DFT results

crystal; symmetry; system; functional; remark; result
S4 Sr1 Y2; Cmcm; substitutional nitrogen impurity at the sulfur site, site 8f at 0 0.27 0.61; r²SCAN+rVV10 with HSE06 band edges; further charges may be stable; "(+3/0) level relative to the valence band maximum 0.32 eV; (+3/0) level's depth below the conduction band minimum 1.92 eV; (0/-1) level relative to the valence band maximum 0.59 eV; (0/-1) level's depth below the conduction band minimum 1.65 eV"
Hg1 Pb1 Sr1; P63mc; neutral strontium vacancy, Sr-rich; r2SCAN meta-GGA; -; formation energy before geometry optimization 2.37 eV
orthorhombic Ru2Si3; -; substitutional arsenic impurity at the silicon site, site 8d at 0.13 0.4 0.4; r²SCAN with HSE06 band edges; further charges may be stable; "(+1/0) level relative to the valence band maximum 1.09 eV; (+1/0) level's depth below the conduction band minimum 0.01 eV"
SrCa(O2)2; C2/m; (20-1) surface, ending in O over Ca, from the bulk band edges; HSE06 hybrid DFT; -; E_vac − E_CBM 1.1 eV
As4 Mg1 Rh6; P-6m2; (11-20) surface, top layer Rh, then RhAs; r2SCAN meta-GGA; -; electron work function 4.8 eV
K2NiO2; I4/mmm; (101) surface, ending in K over O; r²SCAN+U; -; isotropic surface stress f (tensile positive) 0.0 N/m
Hf1 O2; Pca21; substitutional tantalum impurity at the hafnium site; HSE06 hybrid DFT; further charges may be stable; spectral width of the emission at T = 300 K (h⁺ capture, initial q = 0) 0.67 eV
As4 Hg1 In4 Se1; R3m; mercury-on-indium antisite defect, site 3a at 0 0 0.6, in the growth that favours it most; r²SCAN+rVV10 with HSE06 band edges; -; formation energy ΔE_f with the Fermi level at the center of the bandgap 0.85 eV